Calculated properties

formula & functional & result \\
\hline
As migration along Se–O–Si⁴⁺ (Se on a Si³⁺ site) at the Si(110)/SiO2 interface (model A, across bridge 6, Si–O–Si angle 131°) & HSE06 (CP2K, on a learned potential's structure) & E_final − E_initial for the jump -0.850 eV \\
P hopping along O-Si⁴⁺-O at a Si(110)/SiO2 interface, model C (around 5: Si-O-Si 129° and 154°) at +2.4% strain & r²SCAN (VASP, relaxed, force limit: 0.015) & E_final − E_initial for the jump -0.420 eV \\
boron migrating by the Si²⁺–Si³⁺–O pathway in model E of the Si(110)–SiO2 boundary (charge state +1, entry 42, 2.34 Å Si–Si bond, 141° Si–O–Si angle) & r²SCAN (VASP, relaxed, arrangements: 3, force limit: 0.02) & E_final − E_initial for the jump -0.260 eV \\
rubidium jump from O-site NH via Si⁴⁺ to O, around site 116 (Si-O-Si bond angles 154° and 141°) in model A of the amorphous SiO2 network & HSE06 & E_final − E_initial for the jump 0.790 eV \\
single As hop via Si⁰-Si²⁺-O (Si(001)/SiO2 interface, model A, entry no. 32, r(Si-Si) = 2.36 Å, θ(Si-O-Si) = 142°, strain ε = -1.2%) & r²SCAN (VASP, relaxed, arrangements: 3, repeats: 2x1x1, spin orbit: False) & E_final − E_initial for the jump 0.190 eV \\
S hopping along Si⁰-Si²⁺-O at a Si(001)/SiO2 interface, model A (entry 30: Si-Si 2.39 Å, Si-O-Si 141°) & HSE06 (VASP, on a learned potential's structure, mesh: 2) & E_final − E_initial for the jump 1.54 eV \\
Si diffusion step along Si⁰–Si²⁺–NH, with NH on the O site, in SiO2/Si(001) interface model A (entry 19, d(Si–Si) = 2.35 Å, ∠Si–O–Si = 139°) & r²SCAN (CP2K, relaxed, arrangements: 3, force limit: 0.02, mesh: 4) & E_final − E_initial for the jump -0.630 eV \\
Ge migration along the O-Si⁴⁺-O path at the Si(110)/SiO2 interface (model D, around site 25, Si-O-Si angles 141° and 127°) & HSE06 (CP2K, on relaxed structures) & E_final − E_initial for the jump 1.24 eV \\
O-Si⁴⁺-O pathway for silicon migration around site 30 in glassy SiO2 (model A, θ(Si-O-Si) = 127° and 132°) & HSE06 (CP2K, on a learned potential's structure, auxiliary basis: admm-tz2p, cutoff ry: 800) & E_final − E_initial for the jump 1.47 eV \\
sulfur diffusion step along a linkage running from tin at the Si(I) position through selenium at the O position to germanium at the Si(IV) position at the interface between Si(111) and SiO2 (model C, across 20, 135° Si–O–Si angle) & PET-MAD (a learned potential) & E_final − E_initial for the jump 0.06 eV; migration barrier 1.03 eV \\
Se migration along the Si⁰-Si²⁺-O path at the Si(001)/SiO2 interface under -1.5% strain (model B, entry 21, Si-Si bond length 2.35 Å, Si-O-Si bond angle 142°) & r²SCAN (VASP, relaxed, mesh: 1, repeats: 2x2x1, spin orbit: False) & E_final − E_initial for the jump 2.57 eV \\
Si⁰ → Si³⁺ → O pathway for C diffusion at the Si(110)–SiO2 interface (model H, entry 38, Si–Si = 2.33 Å, Si–O–Si = 137°) & HSE06 (VASP, on relaxed structures, arrangements: 3) & E_final − E_initial for the jump 3.95 eV \\
O-to-O hop of silicon past substitutional tin on the Si⁴⁺ site in model B of the Si(110)–SiO2 interface (Si–O–Si bond angles 130° and 122° around site 9) & r²SCAN (VASP, relaxed, arrangements: 3) & E_final − E_initial for the jump -2.32 eV \\
Si hopping along Si⁴⁺-S(for O)-Si⁴⁺ in amorphous SiO2, model B (across 9: Si-O-Si 129°) at -3.9% strain with charge +1 & HSE06 (CP2K, on relaxed structures, arrangements: 3) & E_final − E_initial for the jump 0.230 eV \\
Pb hopping along Si¹⁺-O-Si⁴⁺ at a Si(110)/SiO2 interface, model A (across 28: Si-O-Si 150°) & HSE06 & E_final − E_initial for the jump 0.940 eV \\
P hopping along O-Ge(for Si⁴⁺)-O at a Si(001)/SiO2 interface, model A (around 32: Si-O-Si 167° and 165°) & HSE06 & E_final − E_initial for the jump -0.250 eV; migration barrier 0.6 eV \\
Si hopping along Si⁰-Ge(for Si³⁺)-CH2(for O) at a Si(110)/SiO2 interface, model G (entry 7: Si-Si 2.42 Å, Si-O-Si 128°) at +4.0% strain & HSE06 (VASP, on a learned potential's structure, mesh: 2, spin orbit: False) & E_final − E_initial for the jump -0.160 eV \\
Li jump (charge state +1) along the O-Si⁴⁺-O unit at site 22, with Si-O-Si bond angles of 150° and 152°, in model B of the SiO2/Si(001) interface & r²SCAN (CP2K, relaxed, arrangements: 3) & E_final − E_initial for the jump -0.540 eV \\
C hopping along O-Hf(for Si⁴⁺)-NH(for O) at a Si(110)/SiO2 interface, model A (around 9: Si-O-Si 129° and 177°) & PET-MAD (a learned potential) & E_final − E_initial for the jump -3.75 eV \\
hop of antimony along Si(III)-O-Si(IV) at the interface between silicon (110) and SiO2 (structural model C, across site 5 with a bond angle of 132° at O) & HSE06 (VASP, on a learned potential's structure, mesh: 2) & E_final − E_initial for the jump -0.06 eV \\
Bi hopping along Si⁰-Si³⁺-O at a Si(001)/SiO2 interface, model A (entry 1: Si-Si 2.39 Å, Si-O-Si 118°) at -0.5% strain & HSE06 & E_final − E_initial for the jump 0.160 eV; migration barrier 0.61 eV \\
B migration along Si⁰–Ge–O (Ge on the Si²⁺ site) at the Si(001)/SiO2 interface under -5.0% strain (model B, entry 32, Si–Si = 2.38 Å, ∠Si–O–Si = 143°) & HSE06 & E_final − E_initial for the jump 1.36 eV \\